Calculated properties

With PBE, we obtain for Ga₃Al₃AsP₅ (space group P1) (pressurized to 1 GPa) a lattice parameter a of 5.522 Å, a unit-cell edge length b of 6.758 Å, a c of 7.806 Å, a crystal density of 3.422 g cm⁻³, a mean distance to the closest neighbouring atom of 2.379 Å and a minimum distance from Al to its nearest neighbors of 2.370 Å.
Calculations on In₃P₂As (space group Cm) with PBEsol yield a minimum distance from P to its nearest neighbors of 2.543 Å and a maximum first-shell bond length around phosphorus of 2.572 Å.
Calculations on ordered Na₀.₇₅Li₀.₂₅S (space group P3m1) (under biaxial strain of +1% in the (0001) plane) with SCAN yield a theoretical E_gap of 1.7 eV.
Calculations on TaVN₂ (space group P-6) with r2SCAN yield a DOS near E_F (about ±0.4 eV) of 0.222 states/eV per atom.
Calculations on NbPtS₄ (space group P2/m) with PBE yield a DOS near E_F (about ±0.2 eV) of 0.617 states/eV per atom.
Calculations on ordered Ge₀.₂Si₀.₈C (space group P3m1) with PET-OMAD-S (machine-learned potential) yield a lowest optical-branch frequency at the BZ center (negative for an imaginary mode) of 128.9 cm-1.
Calculations on PbSi₇C₈ (space group P3m1) (-0.75% [0001] uniaxial strain) with LDA yield a strain energy per atom of 1.009 meV/atom and a σ (uniaxial, tension positive) of -3.783 GPa.
With PBEsol0, we obtain for yttrium orthoaluminate (YAlO₃) (space group I4/mcm) a theoretical E_gap of 5.9 eV.
Calculations on CdHgSe2 (space group P-4m2) with PBEsol (remark: doubtful) yield a modulus of rigidity (Hill average) of 13.47 GPa, a Hill-averaged Young's modulus of 37.18 GPa, a VRH Poisson's ratio of 0.380, a polycrystalline longitudinal sound velocity of 3.196 km/s, a transverse sound velocity v_t of the polycrystalline aggregate of 1.405 km/s and a Debye temperature from elastic constants of 154.3 K.
With rigid-ion Morse (force field), we obtain for rutile tin dioxide ((110)-plane biaxial strain: +2.4%, cell clamped out of plane) a strain energy per atom of 22.18 meV/atom and a direction-averaged in-plane stress σ_ip (positive for tension) of 11.63 GPa.
With PBE, we obtain for ordered Ga₀.₅Al₀.₅ (space group R-3m) a DOS near E_F (about ±0.2 eV) of 0.405 states/eV per atom and a mean Fermi speed of 13.94 10⁵ m/s.
With PBE, we obtain for Sn₃GeSi₂N₈ (space group Pm) (under biaxial strain of -1.6% in the (010) plane) a maximum first-shell bond length around silicon of 1.837 Å and a strain component in the direction normal to (010) of 0.769 %.
Calculations on ordered Mg₀.₅Zn₀.₅O (space group R-3m) (under biaxial strain of -1% in the (0001) plane) with LDA yield a strain component in the direction normal to (0001) of 0.654 %.
Calculations on TiTaAl₂ (space group C2/m) with MACE-MPA-0 (machine-learned potential) yield an incompressibility of 153 GPa.
Calculations on Fe₆SnGe₂Si₃ (space group P3m1) (+2.4% [0001] uniaxial strain) with PBEsol yield an average transverse strain of -0.525 %.
Calculations on Li₂TaNbO₆ (space group R3) with HSE06@PBE yield a theoretical minimum vertical band gap of 5.479 eV.